## L21 Ir2MnGa, neutral V_Mn, Mn-rich
r²SCAN results
unrelaxed formation energy: 2.12 eV
change of net moment: 4.3 μB

## tetragonal Ba1 Bi2 Zn1(103) surface (space group I4/mmm), terminated by half a plane of Bi over Ba
r2SCAN+rVV10 results
work function: 3.2 eV

## Ge, Ga migration by the interstitial mechanism, diamond-cubic, charge +1
RPA+ on r2SCAN's orbitals results
migration barrier (in all three dimensions): 1.13 eV

## tetragonal As1 Eu1 Pt1(001) surface (space group I41md), terminated by half a plane of Eu over As
r²SCAN results
work function: 2.6 eV

## Gd2Re3B6 (space group C2/c), (110) surface, ending in GdB over ReB
r²SCAN results
moment within spheres of topmost atoms (Gd): 6.98 μB

## Cu2Ga2Se3S (space group C2), N on S's site, in the growth that favours it most
r2SCAN with HSE06 band edges results
formation energy with Fermi level at valence band top (charge 0): 2.42 eV
formation energy with Fermi level at valence band top (charge -1): 2.46 eV

## α-nickel(II) molybdate(110) surface, terminated by 2 O over NiO, from the bulk band edges
r2SCAN+U results
electron affinity: 3.7 eV

## tetragonal Ba1 Ga1 Ir1 (space group P4/nmm)
r2SCAN+rVV10 results
energy of formation: -0.5 eV per atom

## orthorhombic Ag2 Ge1 S2 Se1(100) surface (space group Cmc21), terminated by Ag over S, from the bulk band edges
r²SCAN results
electron affinity: 4.8 eV

## tetragonal Si3 Sr5(112) surface (space group I4/mcm), terminated by half a plane of Sr over Sr
r²SCAN results
work function: 2.1 eV

## Lu2MoO6 (space group I-42m), (102) surface, ending in O (out of LuO2) over LuO (out of LuO2) and MoO2
r²SCAN results
filled surface states above valence top: 0.20 eV
empty surface states below conduction bottom: 0.24 eV
tensile surface stress averaged over directions: 2.0 N/m

## dirhodium trioxide(II), H_i, in the growth that favours it most
r2SCAN with HSE06 band edges results
remark: further charges may be stable
formation energy with Fermi level at valence band top (charge +1): 0.70 eV

## beta1-NiZn(001) surface (space group P4/mmm), terminated by Zn over Ni
r²SCAN results
work function: 3.9 eV

## ZrFe0.75Co0.25Si (space group Pnma), random alloy
r²SCAN results
energy of formation: -0.7 eV per atom

## triclinic Br4 Pd4 Te3 (space group P-1)
r2SCAN+rVV10 results
exfoliation energy: 20.6 meV/Å²
exfoliation energy: 81 meV/atom
layer ionisation energy: 6.25 eV

## AlN0.967As0.033 (space group P63mc), random alloy
HSE06 results
calculated band gap with spin-orbit coupling: 4.28 eV

## tetragonal B2 Co1 Mg2 Rh5(210) surface (space group P4/mbm), terminated by Rh2B2 over Rh
r²SCAN results
work function: 5.0 eV

## trigonal tantalum carbosulfide (space group P-3m1)
r2SCAN+rVV10 results
exfoliation energy: 24.9 meV/Å²
exfoliation energy: 46 meV/atom
layer states at Fermi level: 0.26 per eV per atom
layer work function: 5.57 eV
layer thickness between outermost nuclei: 5.58 Å

## tetragonal Bi1 Ga1 Pt2 Ti2(101) surface (space group I-42d), terminated by TiBi over Pt, from the bulk band edges
HSE06 results
electron affinity: 3.3 eV

## bixbyite diindium trioxide, Ti_In–H_i center
HSE06 results
binding energy (positive if they attract) (Fermi level at the host's own trapped hole's level): -0.24 eV
binding energy (positive if they attract) (Fermi level at mid-gap): -0.24 eV
binding energy (positive if they attract) (Fermi level at the conduction band's bottom): -0.24 eV
binding energy (positive if they attract) (between neutral defects): -0.24 eV

## α-quartz silicon(IV) oxide, H_i–H_i center
HSE06 results
binding energy (positive if they attract) (Fermi level at mid-gap): 1.24 eV
binding energy (positive if they attract) (between neutral defects): 4.60 eV

## trigonal Cu2 Mg2 P4 Sr3(10-10) surface (space group P-3m1), terminated by half a plane of Sr over MgCuP2, from the bulk band edges
HSE06 results
remark: The ionisation energy lies outside the usual range, so it may be wrong
ionization potential: 2.0 eV

## Sr4Ni (space group Cmce)
r2SCAN+rVV10 results
exfoliation energy: 49.3 meV/Å²
exfoliation energy: 291 meV/atom
layer states at Fermi level: 0.90 per eV per atom
layer work function: 2.60 eV
layer thickness between outermost nuclei: 4.75 Å

## tetragonal Cu1 Ti2 (space group I4/mmm), neutral V_Cu, Cu-rich
r²SCAN results
defect formation energy: 1.3 eV

## bulk 2H-tungsten(IV) selenide, interstitial titanium (Ti_i) diffusion, +2 charge state, unpaired electrons: 2
r²SCAN results
remark: r2SCAN's barrier changed by -0.13 eV from the smaller supercell to the larger, so it may not be converged in the cell's size
migration barrier (within the (0 0 1) plane): 1.01 eV

## rhombohedral C1 N4 Ti5(10-110) surface (space group R-3m), terminated by C1 N4 Ti5 over C1 N4 Ti5
r²SCAN results
tensile surface stress averaged over directions: 4.2 N/m

## tetragonal Ge4 Ir1 La2 Rh3(100) surface (space group P-4m2), terminated by LaRhIrGe2 over LaRh2Ge2 and, on the other side, terminated by LaRh2Ge2 over LaRhIrGe2
r²SCAN results
mean surface energy: 1.48 J/m²
mean tensile surface stress averaged over directions: 1.7 N/m

## orthorhombic Br3 Cu3 P4 S3 (space group Pnma), O_Br, site 8d at 0.2 0.05 0.84
r2SCAN with HSE06 band edges results
unpaired electrons (charge +1): 0.00
unpaired electrons (charge 0): 1
unpaired electrons (charge -1): 0.00

## trigonal tungsten sulfide selenide (space group P-3m1), neutral V_W, W-rich
r2SCAN+rVV10 results
defect formation energy: 5.9 eV

## Cu2MgSiSe1.5S2.5 (space group Pmn21), random alloy
HSE06 results
calculated band gap: 2.7 eV

## Zr0.5Ti0.5N (space group Fm-3m), random alloy
r²SCAN results
energy of formation: -1.9 eV per atom

## Ba2OTe (space group P4/nmm), (001) surface, ending in Ba over Te, from the bulk band edges
HSE06 results
electron affinity: 1.8 eV